Calculated properties

nitrogen incorporated interstitially at the coincidence phase boundary between (111)-oriented CoSi2 and (111)-oriented cubic (3C) SiC with each terminated by Si, one solute per 1.10 nm² of interface, lattice-matched at 9:13 surface cells with a 13.9° twist, mismatch strain of 1.5% and 1.5% taken up by SiC by r2SCAN (remark: not checked against measurements; an idealized interface, with no sites tried inside the SiC) -> segregation energy of the most favorable segregation site, with respect to an interstitial site in bulk CoSi2 (negative for binding) -2.27 eV
interstitial O at the Σ5 (310)[001] symmetric tilt grain boundary in fluorite CoSi2, one solute atom per 0.89 nm² by r2SCAN (remark: not checked against measurements) -> segregation energy of the most favorable segregation site, with respect to an interstitial site in bulk CoSi2 (negative for binding) -1.50 eV